When a 2D slab of HfSSe (under an in-plane biaxial strain of +1%) is calculated with PET-MAD-S 1.6 (machine-learned potential), the frequency of the lowest Γ-point optical mode (negative values denote imaginary frequencies) is 115.2 cm^-1.
As measured, unstrained SnS2 (P-3m1) has a static permittivity of 6.2 (along c, infrared reflectivity). We ran DFT (r2SCAN) on SnS₂ (Fd3̄m, No. 227) (+2% strain along [110], no Poisson relaxation) and found that its low-frequency dielectric constant is 13.
When PdNi (P4/nmm) is calculated with PET-OMat-S (machine-learned potential) (remark: without LO-TO splitting), the highest-frequency Γ mode without LO–TO splitting is 255 cm^-1.
When a 2D slab of WS₂ (under an in-plane biaxial strain of -0.8%) is calculated with DFT (PBE), the ionisation energy is 5.7 eV.
We ran DFT (r2SCAN) on a 2D slab of AlBCO (remark: doubtful) and found that its electron affinity χ is 2.6 eV.
We ran DFT (PBE) on Ga2Al5As7 (C2) (C2 order with 43% unlike pairs) (remark: doubtful: it includes the strain energy of another functional's geometry) and found that its E − E(C2 order, 48% unlike pairs) is -0.149 meV atom⁻¹.
When Sn₂Si₆C₇Ge (P3m1, No. 156) ((0001)-plane biaxial strain: +1.6%) is calculated with DFT (LDA), the density of states within about 0.4 eV of the Fermi energy is 0.095 states/eV per atom and the average in-plane normal stress (+ tensile, − compressive) is 5.457 GPa.
As measured, LiNbO3 (phase not stated) has a band gap of 4.19 eV (6 K, indirect, optical absorption). When ilmenite-type LiNbO3 (R-3) is calculated with DFT (r2SCAN), the calculated VBM–CBM gap is 4.4 eV.